Task: estimate the r²SCAN+rVV10, averaged at 300 K result for gallium oxyhydroxide [P63mc, no. 186].
Answer: average effective mass of holes 3.38 m_0

Task: estimate the r²SCAN, averaged at 300 K, over all directions result for beryllium silicon nitride [P41212, no. 92].
Answer: average effective mass of holes 1.45 m_0

Q: What does r²SCAN+rVV10, averaged at 300 K give for Dy3CdO2(BH4)2Br4F [P3, no. 143]?
A: The average effective mass of holes is 2.68 m_0.

Q: What does r²SCAN, without spin-orbit coupling, averaged at 300 K, over all directions give for Ag16Cd7PdSi8Se24S8 [Cm]?
A: The average effective mass of holes is 1.05 m_0.

Q: What does r²SCAN+rVV10, without spin-orbit coupling, averaged at 300 K, over all directions give for NaGaSe2 [I-42d, no. 122]?
A: The average effective mass of holes is 0.64 m_0.

Task: estimate the r²SCAN+rVV10, without spin-orbit coupling, averaged at 300 K, over all directions result for wurtzite beryllium selenide [P63mc, no. 186].
Answer: average effective mass of holes 0.81 m_0

Task: estimate the r²SCAN+rVV10, without spin-orbit coupling, averaged at 300 K, over all directions result for Mg7Br12 [R-3, no. 148].
Answer: average effective mass of holes 4.86 m_0

Q: What does r²SCAN+rVV10, without spin-orbit coupling, averaged at 300 K, over all directions give for gallium(III) sulfide [P-3c1, no. 165]?
A: The average effective mass of holes is 2.73 m_0.

Task: estimate the r²SCAN, without spin-orbit coupling, averaged at 300 K, over all directions result for ordered ZnBeSe1.5S0.5 [Pmn21, no. 31].
Answer: average effective mass of holes 0.64 m_0

Task: estimate the r²SCAN+rVV10, averaged at 300 K result for SnGe4O(AsO4)6 [R-3, no. 148].
Answer: average effective mass of holes 4.63 m_0

Task: estimate the r²SCAN+rVV10, averaged at 300 K result for alpha-quartz-type gallium arsenate.
Answer: average effective mass of holes 12.65 m_0

Task: estimate the r²SCAN, without spin-orbit coupling, averaged at 300 K, over all directions result for CuMg30GaV16O72 [P3, no. 143] (remark: or more).
Answer: average effective mass of holes 50.00 m_0